Computed values

Compound & Space group & Case & Functional & Remark & Result \\
\hline
SiH2CH3 adsorbed on Si-terminated tetragonal MoSi2(112) precovered with 2.4 (CH3)3CN per nm² & - & 1.65 nm² cell & rev-vdW-DF2 & - & Bader net charge Q_ads -0.07 e; ΔWF on adsorption 0.00 eV; highest unscaled harmonic adsorbate frequency ω_max 3057 1/cm \\
reaction Co(iPr-dad)2(g) + SiH4(g) → CoSi(s) + iPr-dad(g) + CH3CH(CH3)NCCHNC(CH3)CH3(g) + 3 H2(g) & - & iPr-dad: 1,4-diisopropyl-1,4-diazabutadiene & rev-vdW-DF2 & this method missed its lab check, putting depositions too far uphill & ΔE_rxn (electronic) 0.72 eV; free energy change of the reaction at 200 °C, 1 bar of each gas -1.78 eV; free energy change of the reaction at 300 °C, 1 bar of each gas -2.23 eV; free energy change of the reaction at 400 °C, 1 bar of each gas -2.68 eV \\
the aqueous conversion of [Fe(C9H6NO)(H2O)4]²⁺ (octahedral, sextet, ligand bound by 1 phenolic O and 1 ring N) to [Fe(C9H6NO)(H2O)3]²⁺ (trigonal bipyramidal, sextet, ligand bound by 1 phenolic O and 1 ring N) & - & balanced by liquid water; ligand, in any protonation state: 8-hydroxyquinolinate & LC-ωPBE-D3(BJ)/SMD//B3LYP-D4 with no outer waters & not checked against measurements; a ligand is largely a radical, so the oxidation state is only formal & ΔG°(25 °C) 3.0 kJ mol⁻¹ \\
gaseous GeCl3(OEt) & - & name: trichloro(ethoxy)germane & binary-encounter-Bethe (BEB) theory on G0W0 levels//ωB97X-D3(BJ) & not checked against measurements & incident electron energy at maximum ionization cross section 73 eV \\
a-InZnO (In:Zn = 1:5) & - & O atom (bonded to 4 Zn; 3.48 Å from the defect) at interstitial H (charge -1; as a hydroxyl; nearest metals Zn at 2.4 Å, Zn at 2.5 Å, Zn at 2.7 Å, Zn at 2.8 Å and Zn at 2.8 Å) & LAK on r2SCAN geometries & such values missed their lab check; a learned potential made the glass; it may ionize in a larger cell; metals trap two of the electrons, and in HSE06 such forms are almost never as stable as charge +1 & C_Q (e²qQ/h) of ¹⁷O 1.80 MHz \\
elementary step Al(CH3)2Cl* → Al(CH3)Cl* + CH3* on NiAl(110) (Al/Ni termination) precovered with 7.5 Cl per nm² & - & 0.94 nm² cell & RPBE//rev-vdW-DF2 & the layer rearranges into a higher form than its reference, and a lower one may exist; an adsorbed state may be short-lived; only an estimate, as no saddle converged; the reactant is unbound in this method, so this means little & E_a from the adsorbed reactant 0.86 eV \\
4H-carborundum & - & Cl_{C}-Be_{Si} associate, on the hexagonal site of C and the quasi-cubic site of Si, net spin 1 μB at charge 0 and 0 μB at charge -1 & DD-r2SCAN & depends on the cell's size; such values missed their lab check & PL FWHM (0 K, hole capture, initial charge -1) 0.50 eV \\
amorphous In-Ga-Zn oxide (In:Ga:Zn = 1:2:1) & - & Zn atom (bonded to 3 O; to 4 O without the defect; 1.83 Å from the defect) at an O vacancy (charge 0; the missing O was bonded to 1 In, 1 Ga and 1 Zn; nearest metals Ga at 1.6 Å, Zn at 1.8 Å, In at 2.5 Å, Zn at 3.2 Å and Ga at 3.3 Å) & DFT (r2SCAN) & not checked against measurements; a learned potential made the glass; with the core hole its sign may differ & Zn 1s XPS binding energy shift (initial-state approximation) referenced to the mean of all Zn sites in the defect-free film 0.66 eV; initial-state Zn 1s core-level shift (CLS) from the same atom's binding energy in the pristine structure 0.57 eV \\
amorphous multicomponent oxide with In, Ga and Zn cations in a mole ratio of 1:3:2 & - & Zn atom (bonded to 4 O; 3.41 Å from the defect) at interstitial H (charge -1; as H on metal; nearest metals In at 1.9 Å, Ga at 1.9 Å, Zn at 2.0 Å, Ga at 3.1 Å and Ga at 3.3 Å) & HSE06 on r2SCAN geometries & such values missed their lab check; a learned potential made the glass; usually not the lowest form at this charge & ⁶⁷Zn C_Q 25.8 MHz \\
HfZrO4 & Pc & Y on Hf's site next to interstitial H, polar orthorhombic phase, Hf and Zr in alternate (001) planes, charge +1, spin 1/2, about C1 symmetry, nucleus: O with 2 Zr at 2.06 to 2.36 Å, 1 Hf at 2.16 Å and 1 O at 2.34 Å, 2.34 Å from the atom with the most spin & r2SCAN on HSE06 geometries & in a test radical the isotropic part was over 25% off the all-electron value & isotropic hyperfine interaction with the oxygen-17 nucleus -56.6 MHz; axial component of the ¹⁷O hyperfine tensor, (A∥ − A_iso)/2 -54.7 MHz \\
cubic strontium titanium trioxide & Pm-3m & point defect Re_{Sr} & DD-RSH-CAM & an unsure finite-size correction & FWHM at 300 K of the luminescence from electron capture by a centre of charge +5 0.77 eV \\
indium gallium zinc oxide & P2/m & V_{In}-N_{O} associate, Ga and Zn ordered in rows, charge +1, C1 symmetry, local vibrational mode: the 3rd highest of 3 found about its light atoms, mostly of atoms other than the defect's N & RPBE at r2SCAN's lattice & its lab check passed, but had no case like this; the defect has a further local mode, which wasn't calculated; may lie within the host's longitudinal optical band & ω_harm 700 1/cm \\